DFT results

Formula & Case & Functional & Remark & Result \\
\hline
amorphous GaZnO_x (Ga/Zn = 2/1) & O atom (neighbours Ga at 1.93 Å (which has 4 O), Ga at 2.01 Å (4 O), Zn at 2.10 Å (4 O), Zn at 2.12 Å (4 O); 2.54 Å from the defect) at an O vacancy (charge +2; the missing O was bonded to 2 Ga and 1 Zn; nearest metals Ga at 2.0 Å, Ga at 2.4 Å, Zn at 2.9 Å, Ga at 3.0 Å and Zn at 3.7 Å), 1 eV line broadening, absolute energy scale set by the measured peak of ZnO & r2SCAN with a full core hole & not checked against measurements; a learned potential made the glass; includes a lasting rearrangement of the glass & oxygen K-edge photoabsorption cross section at peak 1 of 3 1.93 Mb; absolute height of the 2nd of 3 peaks in the oxygen K-edge absorption spectrum 0.75 Mb; O K-edge XANES intensity at the top of peak 3 of 3 (as a cross section) 0.48 Mb \\
reconstructed bare β-Si$_{3}$N$_{4}$(0001) & one impact of a neutral 25 eV Cl atom, normal incidence, aimed 0.1 Å from the highest Si atom, along a line passing 0.10 Å from Si 0.6 Å below the top and 1.66 Å from N at the top, slab at 0 K, depths measured down from the host's highest atom, negative above it & r2SCAN molecular dynamics & one trajectory, not a mean & projectile depth d(t = 63.7 fs) -1.07 angstrom; projectile depth d(t = 96.8 fs) -1.28 angstrom; projectile depth d(t = 173 fs) -1.38 angstrom; projectile depth d(t = 200.7 fs) -1.59 angstrom; projectile depth d(t = 225.7 fs) -1.69 angstrom; projectile depth d(t = 295.9 fs) -1.78 angstrom \\
bimolecular gas-phase exchange InF$_{3}$ + SiH(CH$_{3}$)$_{3}$ → InHF$_{2}$ + SiF(CH$_{3}$)$_{3}$ & - & PBE0-D3(BJ)//ωB97X-D3(BJ) & not checked against measurements & H(TS) − H(separated reactants) at 298 K on the singlet (S = 0) surface -31.0 kJ/mol \\
reconstructed bare monoclinic HfO$_{2}$(001) with O then replaced by 2 F at 0.9 per nm² & recoil ejection of HfF from the surface, 23.85 eV recoil along the outward surface normal applied to HfF as a unit, bridging ligands included, 6 Hf-O and 1 F-Hf surface bonds, Hf 1.42 Å beneath the topmost atom, 1.06 nm² supercell, T = 0 K, single MD trajectory, fragment taken as the kicked atoms with any ligands carried along, less any that detached & r2SCAN molecular dynamics & - & fragment rise at 100.01 fs 3.53 angstrom; fragment rise at 122.41 fs 4.01 angstrom; fragment rise at 149.62 fs 4.54 angstrom; fragment rise at 179.3 fs 5.04 angstrom; fragment rise at 211.15 fs 5.50 angstrom; fragment rise at 259.93 fs 6.02 angstrom \\
reaction Hf(MeCp)* → Hf(cyclo[C(CH2)CHCHCHCH])* + H* on Hf/N-terminated HfN(100) & - & harmonic transition-state theory on optB88-vdW//rev-vdW-DF2 & the same calculation in rev-vdW-DF2 missed its lab check on barriers; the barrier may be too low, as DFT didn't follow the whole path & log10 k$_{fwd}$ (s⁻¹) at 200 °C 5.1; log10 k$_{fwd}$ (s⁻¹) at 300 °C 6.4; log10 k$_{fwd}$ (s⁻¹) at 400 °C 7.4; log10 of the reverse reaction rate per site in s⁻¹ at unit coverages and 300 °C 2.2 \\
hydroxylated bixbyite In$_{2}$O$_{3}$(111) (3.4 bridging OH nm⁻²) & reaction O-InMe2* + O3 → O-InMe(CH2-OOOH)* (oxidant's insertion; following O-H* + InMe3 → O-InMe2* + CH4; the grafted In is bonded to one O and one OH of the surface), lateral cell area of 1.78 nm² & HSE06-D3(BJ)//r2SCAN+rVV10 & not checked against measurements; a higher saddle may lie on the way; a lower path may exist; one determinant describes ozone poorly & activation energy from the adsorbed state 0.99 eV; E$_{TS}$ relative to separated reactants 0.35 eV; activation energy of the reverse reaction 2.74 eV; maximum uphill energy along the reaction pathway, from any state to any later one 0.99 eV \\
rupture of the Si-O bond in Si(OH)$_{3}$-OC(O)CH$_{3}$, a deposited SiO$_{2}$ cluster model, by HF$_{2}$⁻ (aq) & 3 additional explicit water molecules, 1 M etchant, associative mechanism & LC-ωPBE-D3(BJ)/SMD//B3LYP-D4 & this method missed its lab check; the change with temperature is unreliable & lg(k/s⁻¹) per bond from Eyring theory at 80 °C and c(etchant) = 1 mol/L 6.0 \\
acetic acid adsorbed on AlN(10-10), with one NH2 on each top Al and one H on each top N & coverage 1.08 per nm², reacted: split into C2H3O2 (unbound) and H (on N), 1 O-H bond opened & r2SCAN+rVV10 & not checked against measurements; other products may be lower & reactive adsorption energy from the gas (negative if exothermic) -1.25 eV \\